r2SCAN run on Cu3SbS4 (space group P-43m) finished: ħω of the lowest plasmon = 18.04 eV
r2SCAN + spin-orbit coupling run on Sr4V2O9 (space group P-3c1), conduction electrons (remark: The electrons are so heavy that they may hop rather than move in bands, which the calculation assumes) finished: largest ratio of power factor to scattering time at room temperature = 6.3 ×10¹⁰ W/(m K² s), largest ratio of power factor to scattering time at 600 K = 6.3 ×10¹⁰ W/(m K² s), largest ratio of power factor to scattering time at 900 K = 6.3 ×10¹⁰ W/(m K² s)